Simulation summary

the Ca-Cd-Zn compound CaCd4Zn2 (space group I4/mmm, No. 139) was studied in DFT (r2SCAN), where its phonon-limited in-plane resistivity ρab at 300 K equals 17.23 uOhm cm, its e-ph resistivity at 300 K (I ∥ c) equals 16.18 uOhm cm, its electron-phonon mass enhancement parameter λ equals 0.464 and its conduction-electron mean free path at 300 K equals 9.583 nm.
Within DFT (r2SCAN), the Sr-Au-Sn compound SrAuSn (space group P4/nmm, No. 129) (on the lattice of SrRhSn) is found to have a phonon-limited in-plane resistivity ρab at 300 K of 69.51 uOhm cm, an e-ph resistivity at 300 K (I ∥ c) of 177.6 uOhm cm, an electron-phonon mass enhancement parameter λ of 0.799 and a conduction-electron mean free path at 300 K of 2.823 nm.
Within DFT-PBEsol, the Hf-V-Pt compound Hf2VPt (space group P4/mmm, No. 123) is found to have a phonon-limited in-plane resistivity ρab at 300 K of 24.14 uOhm cm, an e-ph resistivity at 300 K (I ∥ c) of 34.25 uOhm cm, an electron-phonon mass enhancement parameter λ of 0.593 and a conduction-electron mean free path at 300 K of 3.487 nm.
the Sr-Ag-Pt-Sn compound SrAgPt2Sn (space group I-4m2, No. 119) was studied in DFT (r2SCAN), where its phonon-limited in-plane resistivity ρab at 300 K equals 17.91 uOhm cm, its e-ph resistivity at 300 K (I ∥ c) equals 18.69 uOhm cm, its electron-phonon mass enhancement parameter λ equals 0.419 and its conduction-electron mean free path at 300 K equals 8.366 nm.
vanadium tin carbide (V3SnC2) (space group P63/mmc, No. 194) was studied in DFT (r2SCAN), where its phonon-limited in-plane resistivity ρab at 300 K equals 31.87 uOhm cm, its e-ph resistivity at 300 K (I ∥ c) equals 89.10 uOhm cm, its electron-phonon mass enhancement parameter λ equals 0.769 and its conduction-electron mean free path at 300 K equals 2.510 nm.
Within DFT (r2SCAN), Be5Zr (space group P6/mmm) is found to have a phonon-limited in-plane resistivity ρab at 300 K of 31.02 uOhm cm, an e-ph resistivity at 300 K (I ∥ c) of 30.53 uOhm cm, an electron-phonon mass enhancement parameter λ of 0.480 and a conduction-electron mean free path at 300 K of 9.259 nm.
Within DFT (r2SCAN), BaV2P2 (space group I4/mmm) is found to have a phonon-limited in-plane resistivity ρab at 300 K of 35.88 uOhm cm, an e-ph resistivity at 300 K (I ∥ c) of 138.5 uOhm cm, an electron-phonon mass enhancement parameter λ of 0.547 and a conduction-electron mean free path at 300 K of 4.051 nm.
Within DFT-PBEsol, RuSn2 (space group I4/mcm) is found to have a phonon-limited in-plane resistivity ρab at 300 K of 27.43 uOhm cm, an e-ph resistivity at 300 K (I ∥ c) of 56.39 uOhm cm, an electron-phonon mass enhancement parameter λ of 1.261 and a conduction-electron mean free path at 300 K of 4.052 nm.
vanadium indium carbide (V2InC) (space group P63/mmc, No. 194) was studied in DFT (r2SCAN), where its phonon-limited in-plane resistivity ρab at 300 K equals 23.10 uOhm cm, its e-ph resistivity at 300 K (I ∥ c) equals 35.26 uOhm cm, its electron-phonon mass enhancement parameter λ equals 0.328 and its conduction-electron mean free path at 300 K equals 5.454 nm.
the La-Pd-Ga-Zn compound LaPdGaZn (space group R3m, No. 160) was studied in DFT (r2SCAN), where its phonon-limited in-plane resistivity ρab at 300 K equals 52.00 uOhm cm, its e-ph resistivity at 300 K (I ∥ c) equals 128.0 uOhm cm, its electron-phonon mass enhancement parameter λ equals 1.236 and its conduction-electron mean free path at 300 K equals 2.178 nm.
Within DFT (r2SCAN), the Mo-Ru compound MoRu7 (space group P-6m2, No. 187) is found to have a phonon-limited in-plane resistivity ρab at 300 K of 11.50 uOhm cm, an e-ph resistivity at 300 K (I ∥ c) of 15.21 uOhm cm, an electron-phonon mass enhancement parameter λ of 0.645 and a conduction-electron mean free path at 300 K of 5.714 nm.
Within DFT (r2SCAN), the Y-Sc-Ni-Ga compound YScNi4Ga2 (space group P-6m2, No. 187) is found to have a phonon-limited in-plane resistivity ρab at 300 K of 16.23 uOhm cm, an e-ph resistivity at 300 K (I ∥ c) of 39.59 uOhm cm, an electron-phonon mass enhancement parameter λ of 0.356 and a conduction-electron mean free path at 300 K of 6.044 nm.
the Zn-Au compound ZnAu (space group R-3m, No. 166) (4 + 4 superlattice) was studied in DFT-PBEsol, where its phonon-limited in-plane resistivity ρab at 300 K equals 6.877 uOhm cm, its e-ph resistivity at 300 K (I ∥ c) equals 11.39 uOhm cm, its electron-phonon mass enhancement parameter λ equals 0.486 and its conduction-electron mean free path at 300 K equals 12.56 nm. Experimentally, ZnAu (Pm-3m) has a resistivity of 7.9 μΩ cm (298 K).
Within DFT (r2SCAN), the Y-Ni-Zn compound YNi2Zn (space group P63/mmc, No. 194) is found to have a phonon-limited in-plane resistivity ρab at 300 K of 15.72 uOhm cm, an e-ph resistivity at 300 K (I ∥ c) of 25.30 uOhm cm, an electron-phonon mass enhancement parameter λ of 0.306 and a conduction-electron mean free path at 300 K of 6.970 nm.
Within DFT (r2SCAN), V2WNb2 (space group R-3m) is found to have a phonon-limited in-plane resistivity ρab at 300 K of 27.60 uOhm cm, an e-ph resistivity at 300 K (I ∥ c) of 28.61 uOhm cm, an electron-phonon mass enhancement parameter λ of 1.007 and a conduction-electron mean free path at 300 K of 2.489 nm.
Within DFT-PBEsol, the Lu-Cd compound LuCd2 (space group P6/mmm, No. 191) is found to have a phonon-limited in-plane resistivity ρab at 300 K of 18.32 uOhm cm, an e-ph resistivity at 300 K (I ∥ c) of 14.26 uOhm cm, an electron-phonon mass enhancement parameter λ of 0.446 and a conduction-electron mean free path at 300 K of 6.981 nm.
the Ti-V-Mo compound TiVMo6 (space group P4/mmm, No. 123) was studied in DFT (r2SCAN), where its phonon-limited in-plane resistivity ρab at 300 K equals 6.090 uOhm cm, its e-ph resistivity at 300 K (I ∥ c) equals 5.963 uOhm cm, its electron-phonon mass enhancement parameter λ equals 0.286 and its conduction-electron mean free path at 300 K equals 13.66 nm.
Within DFT (r2SCAN), strontium palladium antimonide (SrPdSb) (space group P-6m2, No. 187) is found to have a phonon-limited in-plane resistivity ρab at 300 K of 15.35 uOhm cm, an e-ph resistivity at 300 K (I ∥ c) of 80.78 uOhm cm, an electron-phonon mass enhancement parameter λ of 0.431 and a conduction-electron mean free path at 300 K of 7.897 nm.
NbTiSi (space group P-62m) was studied in DFT (r2SCAN) (remark: doubtful), where its phonon-limited in-plane resistivity ρab at 300 K equals 93.66 uOhm cm, its e-ph resistivity at 300 K (I ∥ c) equals 127.3 uOhm cm, its electron-phonon mass enhancement parameter λ equals 0.388 and its conduction-electron mean free path at 300 K equals 2.815 nm.
Zr2ZnIn (space group I4/mmm) was studied in DFT (r2SCAN), where its phonon-limited in-plane resistivity ρab at 300 K equals 22.22 uOhm cm, its e-ph resistivity at 300 K (I ∥ c) equals 57.84 uOhm cm, its electron-phonon mass enhancement parameter λ equals 0.465 and its conduction-electron mean free path at 300 K equals 5.079 nm.
Within DFT (r2SCAN), HfPd3Zn2 (space group P4/mmm) (on the lattice of NbPd3Zn2) is found to have a phonon-limited in-plane resistivity ρab at 300 K of 13.77 uOhm cm, an e-ph resistivity at 300 K (I ∥ c) of 11.21 uOhm cm, an electron-phonon mass enhancement parameter λ of 0.375 and a conduction-electron mean free path at 300 K of 11.01 nm.
Within DFT-PBEsol, La2PSe (space group P4/mmm, No. 123) (on the lattice of La2AsSe) is found to have a phonon-limited in-plane resistivity ρab at 300 K of 19.80 uOhm cm, an e-ph resistivity at 300 K (I ∥ c) of 19.92 uOhm cm, an electron-phonon mass enhancement parameter λ of 0.245 and a conduction-electron mean free path at 300 K of 10.27 nm.
the Ba-Mg-Zn compound BaMg2Zn (space group R3m, No. 160) was studied in DFT (r2SCAN), where its phonon-limited in-plane resistivity ρab at 300 K equals 39.33 uOhm cm, its e-ph resistivity at 300 K (I ∥ c) equals 122.2 uOhm cm, its electron-phonon mass enhancement parameter λ equals 0.647 and its conduction-electron mean free path at 300 K equals 4.205 nm.
Within DFT-PBEsol, CuAl7 (space group P4/mmm) (on the lattice of AgAl7) is found to have a phonon-limited in-plane resistivity ρab at 300 K of 5.593 uOhm cm, an e-ph resistivity at 300 K (I ∥ c) of 6.417 uOhm cm, an electron-phonon mass enhancement parameter λ of 0.566 and a conduction-electron mean free path at 300 K of 11.03 nm.
Within DFT (r2SCAN), lutetium scandium indium nitride (LuSc2InN) (space group P4/mmm, No. 123) is found to have a phonon-limited in-plane resistivity ρab at 300 K of 22.86 uOhm cm, an e-ph resistivity at 300 K (I ∥ c) of 22.76 uOhm cm, an electron-phonon mass enhancement parameter λ of 0.187 and a conduction-electron mean free path at 300 K of 9.435 nm.
Within DFT (r2SCAN), calcium copper antimonide (Ca2Cu3Sb) (space group R-3m, No. 166) is found to have a phonon-limited in-plane resistivity ρab at 300 K of 53.03 uOhm cm, an e-ph resistivity at 300 K (I ∥ c) of 19.24 uOhm cm, an electron-phonon mass enhancement parameter λ of 0.426 and a conduction-electron mean free path at 300 K of 5.409 nm.
lanthanum yttrium tin oxide (La2Y2Sn2O) (space group I4/mmm, No. 139) was studied in DFT (r2SCAN), where its phonon-limited in-plane resistivity ρab at 300 K equals 131.3 uOhm cm, its e-ph resistivity at 300 K (I ∥ c) equals 179.0 uOhm cm, its electron-phonon mass enhancement parameter λ equals 0.652 and its conduction-electron mean free path at 300 K equals 1.877 nm.
lanthanum tin nitride (LaSnN) (space group P4/nmm, No. 129) was studied in DFT-PBEsol (remark: doubtful), where its phonon-limited in-plane resistivity ρab at 300 K equals 47.91 uOhm cm and its electron-phonon mass enhancement parameter λ equals 0.987.
Within DFT (r2SCAN), yttrium hafnium arsenide (Y2HfAs3) (space group P-3m1, No. 164) is found to have a phonon-limited in-plane resistivity ρab at 300 K of 22.32 uOhm cm, an e-ph resistivity at 300 K (I ∥ c) of 40.06 uOhm cm, an electron-phonon mass enhancement parameter λ of 0.265 and a conduction-electron mean free path at 300 K of 9.501 nm.
the Sr-Ni-Ga compound SrNiGa3 (space group I4mm, No. 107) was studied in DFT (r2SCAN), where its phonon-limited in-plane resistivity ρab at 300 K equals 17.93 uOhm cm, its e-ph resistivity at 300 K (I ∥ c) equals 21.34 uOhm cm, its electron-phonon mass enhancement parameter λ equals 0.495 and its conduction-electron mean free path at 300 K equals 6.706 nm.
Within DFT (r2SCAN), BaLaAu2As2 (space group P-3m1) (on the lattice of BaLaNi2As2) is found to have a phonon-limited in-plane resistivity ρab at 300 K of 50.03 uOhm cm, an e-ph resistivity at 300 K (I ∥ c) of 462.7 uOhm cm, an electron-phonon mass enhancement parameter λ of 0.410 and a conduction-electron mean free path at 300 K of 5.083 nm.
Within DFT (r2SCAN), Au2In3Sn (space group P-4m2) is found to have a phonon-limited in-plane resistivity ρab at 300 K of 12.52 uOhm cm, an e-ph resistivity at 300 K (I ∥ c) of 13.71 uOhm cm, an electron-phonon mass enhancement parameter λ of 0.438 and a conduction-electron mean free path at 300 K of 11.76 nm.